First-principles data

[B2GP-PLYP-D3(BJ)//ωB97X-D3(BJ)] the gas-phase dissociative electron attachment e⁻ + As2H4 → AsH2AsH + H⁻, parent molecule: diarsane (remark: not checked against measurements): thermochemical threshold energy at 0 K = 2.45 eV
[CCSD(T)//ωB97X-D3(BJ)] the gas-phase dissociative ionization e⁻ + HfCl(OH)2 → HfCl(OH) + OH⁺ + 2 e⁻ (remark: not checked against measurements; the spin-orbit correction may lower a closed shell slightly too much): thermochemical threshold energy at 0 K = 18.38 eV
[PBE0-D3(BJ)//ωB97X-D3(BJ)] gas-phase ion-pair formation e⁻ + SiBr(NMe2) → SiBr⁺ + NMe2⁻ + e⁻ (remark: not checked against measurements): thermochemical threshold energy at 0 K = 10.84 eV
[B2GP-PLYP-D3(BJ)//ωB97X-D3(BJ)] gas-phase dissociative electron attachment e⁻ + GeMe3(OMe) → GeMe3 + OCH3⁻ (remark: not checked against measurements): thermochemical threshold energy at 0 K = 2.55 eV
[ωB97M-V//ωB97X-D3(BJ)] gas-phase dissociative ionization e⁻ + MeN=CH2 → CH2NCH2⁺ + H + 2 e⁻, parent molecule: N-methylmethanimine: thermochemical threshold energy at 0 K = 10.51 eV
[PBE0-D3(BJ)//ωB97X-D3(BJ)] the gas-phase ion-pair formation e⁻ + IrMe(CO)3 → IrMe(CO)2⁻ + CO⁺ + e⁻ (remark: not checked against measurements): thermochemical threshold energy at 0 K = 14.28 eV
[CCSD(T)//ωB97X-D3(BJ)] dissociative attachment process e + C2H5Br → H⁻ + CH3CHBr in the gas phase, parent molecule: bromoethane (remark: not checked against measurements): thermochemical threshold energy at 0 K = 3.46 eV
[ωB97M-V//ωB97X-D3(BJ)] capture of a free electron by vapor-phase IrCl3(OH) with dissociation to IrCl3⁻ + OH (remark: not checked against measurements; a ground state's spin is unsure): thermochemical threshold energy at 0 K = -1.17 eV